Computed values

Ga1 Ge8 Sn7 in P-4m2, #115, well-separated dopants; PBEsol; shortest distance between the two Ga atoms 6.055 Å
Al11 Ga1 Mo3 Ti3 in Cm, #8, closely spaced dopants; r²SCAN; shortest distance between the two Ga atoms 2.665 Å